Formula	System	Functional	Remark	Result
CO₂ adsorbed on the clean Ir(111) surface	0.98 intact molecules per nm²	r²SCAN+rVV10	-	substrate deformation energy E_def,sub 0.00 eV; deformation energy of the adsorbate 0.00 eV; interaction energy (E_int) of the distorted fragments, adsorbate and surface -0.26 eV; non-local dispersion part of the adsorption energy -0.18 eV; change in zero-point energy upon adsorption 0.01 eV; highest normal-mode wavenumber of the adsorbate in the harmonic approximation 2385 1/cm
zero-bias MIM junction of FE HfO₂(001) (Pca2_1) with Ti(0001) on both sides	single-domain film of 8 cation planes, atomically sharp contacts to hcp titanium strained to match it, polarization with respect to the cubic fluorite phase	HSE06 band edges on the r²SCAN+rVV10 line-up	this method missed its lab check	φBn at the interface where P points from the electrode into the film 1.55 eV; electron barrier Φe at the interface with positive bound polarization charge 1.21 eV; hole barrier height for polarization directed away from the interface 4.57 eV; φBp at the interface where P points from the film into the electrode 4.92 eV